We ran SevenNet-0 (machine-learned potential) on Y$_{2}$AsTe$_{2}$S (#164) (remark: doubtful: it relaxed to a cell whose proportions differ from the given one's by over 8%) and found that its VRH shear modulus G is 25.84 GPa, its Young's modulus (Voigt–Reuss–Hill average) is 69.54 GPa, its elastic stiffness coefficient c$_{11}$ is 101.4 GPa, its elastic stiffness coefficient c$_{12}$ is 49.45 GPa, its elastic stiffness coefficient c$_{13}$ is 67.44 GPa and its elastic stiffness coefficient c$_{33}$ is 109.3 GPa.